PBEsol gives a 3-atom Mo cluster on α-cristobalite SiO2(101) with 4.9 Si-CH3 per nm² (lowest form found, unreacted with the surface) (remark: the same calculation in r2SCAN+rVV10 missed its lab check; rests on an intact structure that is metastable against reacting with the surface) an energy per atom to break the cluster up completely into isolated adatoms on the surface of 2.62 eV, an E_(N−1) + E1 − EN (adsorbed clusters and isolated adatom) of 3.17 eV, a formation energy per atom relative to the bulk metal of 4.38 eV and a binding energy per atom relative to free atoms (positive = bound) of 2.74 eV.

PBEsol gives 5-atom Pt cluster on a free-standing MoS2 monolayer with 1/16 of the top-layer S atoms removed (lowest-lying isomer found, unreacted with the support) (remark: the same calculation in r2SCAN+rVV10 missed its lab check; each separated part has a vacancy of its own) an energy per atom to break the cluster up completely into isolated adatoms on the surface of -1.13 eV, an E_(N−1) + E1 − EN (adsorbed clusters and isolated adatom) of -1.53 eV and a dissociation energy into adsorbed 3-atom and 2-atom clusters of -0.22 eV.

r²SCAN+rVV10 predicts that a 2-atom Au cluster on monolayer WS2 (lowest form found, unreacted with the surface) (remark: this method missed its lab check) has an energy per atom to break the cluster up completely into isolated adatoms on the surface of 1.01 eV, an E_(N−1) + E1 − EN (adsorbed clusters and isolated adatom) of 2.02 eV, a formation energy per atom relative to the bulk metal of 1.84 eV and a binding energy per atom relative to free atoms (positive = bound) of 1.98 eV.

r²SCAN+rVV10 predicts that W_2/H:Si(100)-(2×1), each dimer atom singly H-capped (putative ground state, reactive adsorption included) (remark: this method missed its lab check; an atom lies within the surface; includes the cost of raising sunken adatoms to the surface; it reacts with the surface, and a lower structure may well be missing) has an energy per atom to break the cluster up completely into isolated adatoms on the surface of 1.30 eV.

PBEsol predicts that a 5-atom Ru cluster on bare IrO2(110) (lowest form found, unreacted with the surface) (remark: the same calculation in r2SCAN+rVV10 missed its lab check; may include a change of the surface itself; the thin slab distorts) has an energy per atom to break the cluster up completely into isolated adatoms on the surface of 1.46 eV, an E_(N−1) + E1 − EN (adsorbed clusters and isolated adatom) of 1.62 eV, a formation energy per atom relative to the bulk metal of 1.52 eV, a binding energy per atom relative to free atoms (positive = bound) of 6.24 eV and a dissociation energy into adsorbed 3-atom and 2-atom clusters of 2.43 eV.

PBEsol gives an adsorbed iridium cluster of 4 atoms on clean RuO2(110) (lowest-lying isomer found, unreacted with the support) (remark: the same calculation in r2SCAN+rVV10 missed its lab check; rests on an intact structure that is metastable against reacting with the surface; the slab's magnetism may be an artefact) an energy per atom to break the cluster up completely into isolated adatoms on the surface of 1.61 eV, an E_(N−1) + E1 − EN (adsorbed clusters and isolated adatom) of 3.06 eV and a dissociation energy into adsorbed 2-atom and 2-atom clusters of 3.16 eV.

r²SCAN+rVV10 gives Co_2 on TiN(111) with the next N plane completely substituted by O (lowest-lying isomer found, unreacted with the support) (remark: this method missed its lab check; its magnetic state differs between methods; an idealized termination) an energy per atom to break the cluster up completely into isolated adatoms on the surface of -0.17 eV, an E_(N−1) + E1 − EN (adsorbed clusters and isolated adatom) of -0.35 eV and a binding energy per atom relative to free atoms (positive = bound) of 2.68 eV.

r²SCAN+rVV10 gives 3-atom Au nanocluster on adsorbate-free beta-Si3N4(0001) (lowest-lying isomer found, unreacted with the support) (remark: this method missed its lab check; the surface is metastable, as it has a lower form; the flat form isn't level) an energy per atom to break the cluster up completely into isolated adatoms on the surface of 0.62 eV, an E_(N−1) + E1 − EN (adsorbed clusters and isolated adatom) of 0.87 eV, a formation energy per atom relative to the bulk metal of 0.41 eV and a binding energy per atom relative to free atoms (positive = bound) of 3.41 eV.

RPBE predicts that a 2-atom Pt cluster on Ta(110) (lowest form found, unreacted with the surface) (remark: the same calculation in r2SCAN+rVV10 missed its lab check) has an energy per atom to break the cluster up completely into isolated adatoms on the surface of -0.09 eV, an E_(N−1) + E1 − EN (adsorbed clusters and isolated adatom) of -0.18 eV, a formation energy per atom relative to the bulk metal of -1.60 eV and a binding energy per atom relative to free atoms (positive = bound) of 6.43 eV.

r²SCAN+rVV10 predicts that Ir_3 cluster adsorbed on Co(0001) (lowest-lying isomer found, unreacted with the support) (remark: this method missed its lab check) has an energy per atom to break the cluster up completely into isolated adatoms on the surface of 0.30 eV, an E_(N−1) + E1 − EN (adsorbed clusters and isolated adatom) of 0.64 eV, a formation energy per atom relative to the bulk metal of 1.43 eV and a binding energy per atom relative to free atoms (positive = bound) of 6.15 eV.

PBEsol predicts that a cluster of 3 Ti atoms on a 4H-SiC(0001) surface whose top-layer Si atoms are each terminated by a single H (putative ground state, reactive adsorption included) (remark: the same calculation in r2SCAN+rVV10 missed its lab check; it reacts with the surface, and a lower structure may well be missing) has an energy per atom to break the cluster up completely into isolated adatoms on the surface of 2.33 eV, a formation energy per atom relative to the bulk metal of 1.04 eV and a binding energy per atom relative to free atoms (positive = bound) of 4.78 eV.

HSE06+D3(BJ)//r²SCAN+rVV10 gives an adsorbed rhodium cluster of 6 atoms on clean AlN(10-10) (lowest-lying isomer found, unreacted with the support) (remark: the same calculation in r2SCAN+rVV10 missed its lab check; a larger cell may hold a lower, longer shape; the flat form isn't level) an energy per atom to break the cluster up completely into isolated adatoms on the surface of 0.65 eV, a binding energy per atom relative to free atoms (positive = bound) of 3.84 eV and a dissociation energy into adsorbed 4-atom and 2-atom clusters of 1.22 eV.

r²SCAN+rVV10 predicts that Au5 cluster adsorbed on the clean (-111) surface of monoclinic HfO2 (lowest-lying isomer found, unreacted with the support) (remark: this method missed its lab check; rests on an intact structure that is metastable against reacting with the surface) has an energy per atom to break the cluster up completely into isolated adatoms on the surface of 1.12 eV, an E_(N−1) + E1 − EN (adsorbed clusters and isolated adatom) of 0.86 eV, a formation energy per atom relative to the bulk metal of 1.21 eV, a binding energy per atom relative to free atoms (positive = bound) of 2.61 eV and a dissociation energy into adsorbed 3-atom and 2-atom clusters of 0.79 eV.

PBEsol predicts that 3-atom Cu nanocluster on adsorbate-free beta-Mo2N(001) (lowest-lying isomer found, unreacted with the support) (remark: the same calculation in r2SCAN+rVV10 missed its lab check; a much lower form may have been missed) has an energy per atom to break the cluster up completely into isolated adatoms on the surface of 0.00 eV, an E_(N−1) + E1 − EN (adsorbed clusters and isolated adatom) of 0.52 eV, a formation energy per atom relative to the bulk metal of 0.45 eV and a binding energy per atom relative to free atoms (positive = bound) of 3.63 eV.

RPBE predicts that Ti5/Ti(0001) (lowest-lying isomer found, unreacted with the support) (remark: the same calculation in r2SCAN+rVV10 missed its lab check; the slab's magnetism may be an artefact) has an energy per atom to break the cluster up completely into isolated adatoms on the surface of 0.33 eV, an E_(N−1) + E1 − EN (adsorbed clusters and isolated adatom) of 0.44 eV, a formation energy per atom relative to the bulk metal of 0.38 eV, a binding energy per atom relative to free atoms (positive = bound) of 4.43 eV and a dissociation energy into adsorbed 3-atom and 2-atom clusters of 0.39 eV.

HSE06+D3(BJ)//r²SCAN+rVV10 gives a 4-atom W cluster on bare GaN(10-10) (lowest form found, unreacted with the surface) (remark: the same calculation in r2SCAN+rVV10 missed its lab check; rests on an intact structure that is metastable against reacting with the surface; the flat form isn't level) an energy per atom to break the cluster up completely into isolated adatoms on the surface of 1.35 eV, a binding energy per atom relative to free atoms (positive = bound) of 5.43 eV and a dissociation energy into adsorbed 2-atom and 2-atom clusters of 2.20 eV.